Simulation summary

Crystal & System & Functional & Remark & Result \\
\hline
(001)-(2×1) surface of Si, clean away from the reaction site & reaction SiHCl2* → SiCl2* + H* (decomposition of an adsorbed fragment; the group's H moves to a surface Si atom that is three or more bonds from its site, and its Si atom bonds to a surface Si atom that is two bonds from its site) at the two atoms of one dimer (Si-SiHCl2 and Si-H), surface supercell of 2.36 nm² & transition-state theory on HSE06-D3(BJ)//r2SCAN+rVV10 & r2SCAN+rVV10 missed its lab check on barriers; a lower path may exist & log10 of the rate constant of crossing the barrier in s⁻¹ (from the start of the path, 400 °C) 0.6; log10 of the rate constant of crossing the barrier in s⁻¹ (from the start of the path, 600 °C) 3.3; log10 of the rate constant of crossing the barrier in s⁻¹ (from the start of the path, 800 °C) 4.9; log10 of the rate constant of crossing the barrier in s⁻¹ (from the start of the path, 1000 °C) 6.1 \\
TiN(100) (clean surface) & reaction Ru(EtCp)2 → C14H17Ru* + H* (by C-H scission, on the surface's metal atoms; Ru(EtCp)2 = bis(ethylcyclopentadienyl)ruthenium) at a full inhibitor layer of butanethiol (bound by BuSH → C4H9S* + ½ H2; 5.6 per nm²), at a gas pressure of 10 Pa, in a 1.78 nm² simulation cell & transition-state theory on optB88-vdW//r2SCAN+rVV10 & not checked against measurements; from a constrained structure, not a true saddle; its electronic state is in doubt; the inhibitors move aside, over an unknown barrier; the reference layer relaxed to a lower form; with estimated vibrations & Arrhenius activation energy of the reaction from the adsorbed state (250 °C) 3.99 eV; log10 of the rate constant of the reaction from the adsorbed state in s⁻¹ (250 °C) -24.9 \\
single Pd adatom on the Ag(111) surface & - & r2SCAN+rVV10 & - & distance to the nearest Ag atom (at the easiest hop's saddle) 2.58 Å; height above the clean surface's outermost atom (at the easiest hop's saddle) 1.92 Å; Bader charge (at the easiest hop's saddle) -0.17 e; magnitude of its Hirshfeld spin moment (at the easiest hop's saddle) 0.00 μB \\
gaseous NEtMe2 & name: ethyldimethylamine & binary-encounter-Bethe (BEB) theory on Hartree-Fock orbitals with an ωB97M-V threshold & - & peak total electron-impact ionization cross section 13.3 Å² \\
clean W(110) & reaction HfCl4 → HfCl3* + Cl* at a full inhibitor layer of isopropanol (bound by iPrOH → C3H7O* + ½ H2; 4.0 per nm²), less one molecule per cell,, supercell area of 1.48 nm² & r2SCAN+rVV10 & an unconfirmed saddle & reacting Hf-Cl distance at the transition state 2.89 Å; reacting Cl-W distance at the transition state 2.82 Å \\
SiHF₃* → SiHF₂* + F* on Mo(110) & - & rev-vdW-DF2 & not checked against measurements & reaction energy (each species adsorbed separately) -1.25 eV \\
disordered A1 (fcc) phase of Ag₀.₉₁₇In₀.₀₈₃ & - & r2SCAN meta-GGA & - & lattice constant a 4.133 Å; mean Ag-Ag bond length 2.918 Å; mean Ag-In bond length 2.942 Å; mean In-In bond length 3.019 Å \\
w-AlN:Er with Er at 4.17% of cation sites & zero pressure, one Al₄₆Er₂N₄₈ SQS, single-domain state & r2SCAN+rVV10 & - & clamped-ion piezoelectric constant e33 -0.45 C/m²; internal-strain part of the piezoelectric constant e33 2.02 C/m²; clamped-ion elastic constant C33 456 GPa \\